Calculated properties

| crystal | case | method | remark | log10(net TOF / s⁻¹) at 150 °C, without competing reactions | log10(net TOF / s⁻¹) at 250 °C, without competing reactions | log10(net TOF / s⁻¹) at 350 °C, without competing reactions |
|---|---|---|---|---|---|---|
| amorphous SiO2 surface with an OH density of 4.1 nm⁻² | reaction O-H* + Ru(dmpd)2 → O-Ru(dmpd)* + Hdmpd (Ru(dmpd)2 = bis(2,4-dimethylpentadienyl)ruthenium) at a full inhibitor layer of acetic acid (bound by AcOH + OH* → C2H3O2* + H2O; 3.4 per nm²), less one molecule per cell,, 1.45 nm² cell, gas at 10 Pa | transition-state theory on HSE06-D3(BJ)//r2SCAN+rVV10 | not checked against measurements; a lower path may exist; a spectator ligand has slipped on or left its metal; an unconfirmed saddle; one patch of a glass that a learned potential made; the separated products may be too high; the slab has a lower form; with estimated vibrations | -19.0 | -15.6 | -13.4 |
| amorphous Al2O3 surface with an OH density of 7.2 nm⁻² | reaction O-H* + Mo(MeCp)(CO)2(NO) → O-Mo(CO)2(NO)* + MeCpH (Mo(MeCp)(CO)2(NO) = dicarbonyl(methylcyclopentadienyl)(nitrosyl)molybdenum) at a full inhibitor layer of acetylacetone (enol) (bound by Hacac + OH* → C5H7O2* + H2O; 3.6 per nm²), less one molecule per cell,, 1.11 nm² cell, gas at 10 Pa | transition-state theory on rev-vdW-DF2//r2SCAN+rVV10 | not checked against measurements; one patch of a glass that a learned potential made; the slab has a lower form; with estimated vibrations | -19.2 | -16.0 | -13.7 |